r2SCAN meta-GGA predicts that the Ag3 Bi1 Cd2 O6 (010) surface (C2/m) (terminated by Cd over AgO₂) has a specific surface energy of 0.63 J m-2.
r²SCAN+rVV10 gives the Ag2 F6 Pt1 (10-11) surface (R-3) (terminated by F over Ag) a specific surface energy of 0.37 J m-2.
r2SCAN meta-GGA gives the La1 Rh1 Sn2 (001) surface (Cmcm) (terminated by half a plane of LaSn₂ over Sn) a specific surface energy of 1.23 J m-2.
r²SCAN+rVV10 gives the ordered BaTe₀.₅Se₀.₅ (10-14) surface (R-3m) (terminated by Ba₂TeSe over Ba₂TeSe) a specific surface energy of 0.40 J m-2.
r2SCAN meta-GGA gives the (10-10) surface of Y3CuGeS7 (P63) (ending in half a plane of Cu over 2 S) a specific surface energy of 0.72 J m-2.
Experimentally, TiO2 (rutile, P42/mnm) has a mean surface energy of 2.2 J/m² (calorimetry). r2SCAN meta-GGA gives the baddeleyite-type titania (100) surface (terminated by O over Ti) a specific surface energy of 1.33 J m-2.
r2SCAN meta-GGA predicts that the As1 Be1 P1 Si1 (001) surface (I2₁2₁2₁) (terminated by half a plane of As over BeSi) has a specific surface energy of 1.29 J m-2.
r2SCAN meta-GGA gives the D022 VPd₃ (001) surface (terminated by half a plane of Pd over VPd) a specific surface energy of 1.97 J m-2.
r2SCAN meta-GGA predicts that the (10-11) surface of Mo3S3I (R-3) (ending in S over I) has a specific surface energy of 0.30 J m-2.
r²SCAN+rVV10 gives the (10-1) surface of Bi3SbSe3 (P21/m) (ending in Bi over Sb) a specific surface energy of 0.26 J m-2.
r²SCAN+rVV10 predicts that the B2 O9 S2 (001) surface (C2) (terminated by O over SO) has a specific surface energy of 0.12 J m-2.
r²SCAN+rVV10 predicts that the C₃H₁₀N₂TeZn (100) surface (Pbcm) (terminated by H over CH₂) has a specific surface energy of 0.11 J m-2.